First-principles data

α-cristobalite SiO2(101) with 4.9 single Si-OH groups per nm², reaction Ta-O-H* + HfCl4 → Ta-O-HfCl3* + HCl (next cycle's ligand exchange; following O-H* + TaCl5 → O-TaCl4* + HCl and then O-TaCl4* + H2O → O-TaCl3(OH)* + HCl and then O-TaCl3(OH)* + H2O → O-TaCl2(OH)2* + HCl and then O-TaCl2(OH)2* + H2O → O-TaCl(OH)3* + HCl and then O-TaCl(OH)3* + H2O → O-Ta(OH)4* + HCl; the grafted Ta is bonded to one O and one OH of the surface), 1.63 nm² surface cell / r²SCAN+rVV10 (remark: not checked against measurements) / binding energy before reaction (negative if bound) -2.14 eV / overall reaction energy, from separated reactants to separated products -0.92 eV / E_rxn at the most stable site found (separated products vs. separated reactants) -1.07 eV / product-complex energy relative to the separated reactants (products adsorbed, not yet desorbed) -1.24 eV / desorption energy E_des (gaseous product) 0.32 eV
otherwise clean AlAs(110), reaction AsH3(g) + CH3* → AsH2* + CH4(g) (exchange with a surface group; the molecule's H atom bonds to the surface group's C atom, and the rest of the molecule stays on the surface) at a surface Al atom, a neighbouring As bears H, 1.36 nm² cell / ωB97M-V//r²SCAN+rVV10 (remark: not checked against measurements) / binding energy before reaction (negative if bound) -0.94 eV / overall reaction energy, from separated reactants to separated products -0.36 eV / product-complex energy relative to the separated reactants (products adsorbed, not yet desorbed) -0.69 eV / desorption energy E_des (gaseous product) 0.33 eV
H-terminated 4H-SiC(0001) (one H per surface Si atom), etch step (*C)3SiF + HF(g) → (*C)2SiF2 + *CH (HF breaking the Si-C back bond), 0.98 nm² surface cell / r²SCAN+rVV10 (remark: not checked against measurements; on the hexagonally stacked one of this polytype's two terraces) / binding energy of the reactant to the surface (negative if bound) -0.25 eV / product energy minus the sum of the isolated reactant energies 0.75 eV
monoclinic HfO2(-111) with hydroxyl coverages of 2.3 OH/nm² (terminal) and 2.3 OH/nm² (bridging), reaction O-H* + Ru(EtCp)(dmpd) → O-Ru(EtCp)* + Hdmpd (first ligand exchange; dmpd = 2,4-dimethylpentadienyl), 1.31 nm² surface cell / rev-vdW-DF2//r²SCAN+rVV10 (remark: not checked against measurements) / binding energy before reaction (negative if bound) -0.87 eV / overall reaction energy, from separated reactants to separated products 1.25 eV / E_rxn at the most stable site found (separated products vs. separated reactants) 0.32 eV / product-complex energy relative to the separated reactants (products adsorbed, not yet desorbed) -0.33 eV / desorption energy E_des (gaseous product) 1.58 eV
Si(111), with one H on each top Si atom, reaction Si-H* + SiH3(NiPr2) → Si-SiH3* + HNiPr2 (ligand exchange on a hydrogen-ended surface), 1.15 nm² cell / HSE06-D3(BJ)//r²SCAN+rVV10 with a ωB97M-V cluster correction (remark: not checked against measurements) / initial-state adsorption energy ΔE_ads (negative if energetically favourable) -0.52 eV / energy of the separated products relative to the separated reactants 0.00 eV / reaction energy ΔE from non-interacting reactants to adsorbed products, desorption not included -0.34 eV / desorption energy of the gaseous byproduct 0.34 eV
(001)-oriented silicon substrate with a clean 2×1 germanium cap three atomic layers thick, reaction Si2H6(g) → Si2H5* + H* (dissociative adsorption) at the two atoms of one dimer (bare Ge and bare Ge), 2.36 nm² surface cell / rev-vdW-DF2//r²SCAN+rVV10 (remark: not checked against measurements) / binding energy before reaction (negative if bound) -0.46 eV / reaction energy with the separated reactants as the zero of energy, to the product -1.35 eV
Ge(111), with one H on each top Ge atom, etch step (*Ge)SiHF2 + H2O(g) → *GeH + SiHF2(OH)(g) (H2O breaking the last Si-Ge back bond), 1.25 nm² cell / RPBE//r²SCAN+rVV10 (remark: not checked against measurements) / binding energy of the reactant to the surface (negative if bound) 0.17 eV / energy of the separated products relative to the separated reactants -0.93 eV / adsorbed product complex energy with respect to the isolated reactants -0.81 eV / desorption energy E_des of the volatile product -0.13 eV
β-Si3N4(0001) with 6.0 F and 6.0 NH per nm², ligand transfer F* + Si(CH3)4 → CH3* + SiF(CH3)3, which hands CH3 to a top Si atom (originally bonded to 3 N and 1 F), 1.50 nm² cell / rev-vdW-DF2//r²SCAN+rVV10 (remark: not checked against measurements) / initial-state adsorption energy E_ads (negative values indicate binding) -0.31 eV / net reaction energy including product desorption, relative to the separated reactants 0.05 eV / final-state energy before desorption, relative to the separated reactants -0.44 eV / desorption energy of the product molecule 0.49 eV
hydrogen-terminated GaN(000-1) surface, reaction SiH4(g) + H* → SiH3* + H2(g) (exchange with a surface group; the molecule's H atom bonds to the surface group's H atom, and the rest of the molecule stays on the surface) at a surface N atom, H adatoms at 0.75 per surface atom, 1.05 nm² cell / HSE06-D3(BJ)//r²SCAN+rVV10 (remark: not checked against measurements) / binding energy before reaction (negative if bound) -0.61 eV / overall reaction energy, from separated reactants to separated products -0.34 eV / product-complex energy relative to the separated reactants (products adsorbed, not yet desorbed) -0.48 eV / desorption energy E_des (gaseous product) 0.13 eV
clean InP(110) slab, reaction Al(CH3)3(g) → Al(CH3)2* + CH3* (dissociative adsorption; Al(CH3)2 goes to the P atom and CH3 to the In atom) at two bonded surface atoms (bare In and bare P), 1.47 nm² supercell / HSE06-D3(BJ)//r²SCAN+rVV10 (remark: not checked against measurements) / initial-state adsorption energy ΔE_ads (negative if energetically favourable) -1.57 eV / E_rxn of the product vs. separated reactants -1.51 eV
bare m-ZrO2(001) surface, etch step *Zr + *OH + HF(g) → *Zr-F + H2O(g) (HF turning OH into H2O; once the site has reacted with 1 HF), 1.07 nm² surface cell / RPBE//r²SCAN+rVV10 (remark: not checked against measurements; the surface is metastable, as it has a lower form) / initial-state adsorption energy E_ads (negative values indicate binding) -0.27 eV / net reaction energy including product desorption, relative to the separated reactants 0.56 eV / reaction energy ΔE = E(separated products) − E(separated reactants), best site found -0.30 eV / final-state energy before desorption, relative to the separated reactants -0.42 eV
clean Si(001)-2×1, with one Ga atom just under the site, reaction Si2H6(g) → Si2H5* + H* (dissociative adsorption) at the two atoms of one dimer (bare Si and bare Si), 2.36 nm² cell / HSE06-D3(BJ)//r²SCAN+rVV10 (remark: not checked against measurements) / binding energy before reaction (negative if bound) -0.78 eV / reaction energy with the separated reactants as the zero of energy, to the product -2.70 eV
clean Si0.75Ge0.25(001)-(2×1) at the in-plane lattice constant of Si (−1.0% strain), reaction SiH3CH3(g) → SiH2CH3* + H* (dissociative adsorption) at the two atoms of one dimer (bare Ge and bare Ge), 2.36 nm² surface cell / r²SCAN+rVV10 (remark: not checked against measurements; one random arrangement of the alloy) / binding energy before reaction (negative if bound) -0.55 eV / reaction energy with the separated reactants as the zero of energy, to the product -1.68 eV